First-principles data

## ordered Hf0.25Ti0.75Si2 [Amm2, no. 38], +4.5% shear strain between [100] and [010]
r2SCAN meta-GGA results
average nearest-neighbor distance: 2.462 angstrom
shortest Ti–neighbor distance in the first coordination shell: 2.528 angstrom
maximum first-shell Ti–neighbour separation r_max: 2.936 angstrom

## MgCoF4 [Cmmm, no. 65]
DFT (PBEsol) results
cell parameter a: 6.547 angstrom
b lattice parameter: 6.576 angstrom
unit cell dimension c: 3.116 angstrom
crystallographic density Dx: 3.942 g/cm³
average nearest-neighbor distance: 1.992 angstrom

## CdGeSb2Te5 [P3m1, no. 156], +2% biaxial strain in the (0001) plane
PBE0@PBE results
remark: doubtful: the step to a band edge, which was taken from another method's bands, may not hold here
computed minimum direct band gap: 0.989 eV

## CsMnI3 (cesium manganese iodide) [P63/mmc, no. 194]
HSE06 hybrid DFT results
computed E_gap: 3.99 eV